Calculated properties

According to r²SCAN with spin–orbit coupling, holes in the valence band of Al2GeO4 [#40] has a maximum power factor per unit relaxation time (PF/τ) at 300 K of 11 ×10¹⁰ W/(m K² s), a maximum power factor per unit relaxation time (PF/τ) at 600 K of 16 ×10¹⁰ W/(m K² s) and a maximum power factor per unit relaxation time (PF/τ) at 900 K of 19 ×10¹⁰ W/(m K² s).

At the HSE06 with spin–orbit coupling level, holes in the valence band of AgIn5S8 [#216] shows a maximum power factor per unit relaxation time (PF/τ) at 300 K of 41 ×10¹⁰ W/(m K² s), a maximum power factor per unit relaxation time (PF/τ) at 600 K of 50 ×10¹⁰ W/(m K² s) and a maximum power factor per unit relaxation time (PF/τ) at 900 K of 54 ×10¹⁰ W/(m K² s).

At the r²SCAN with spin–orbit coupling level, electrons as charge carriers in Ag2Zn3F8 [#12] shows a maximum power factor per unit relaxation time (PF/τ) at 300 K of 3.0 ×10¹⁰ W/(m K² s), a maximum power factor per unit relaxation time (PF/τ) at 600 K of 8.2 ×10¹⁰ W/(m K² s) and a maximum power factor per unit relaxation time (PF/τ) at 900 K of 15 ×10¹⁰ W/(m K² s).

According to r²SCAN with spin–orbit coupling, holes in the valence band of barium cerate [#74] has a peak τ-scaled power factor σS²/τ at 300 K under the constraint abs(S) ≥ 100 μV K⁻¹ of 10 ×10¹⁰ W/(m K² s).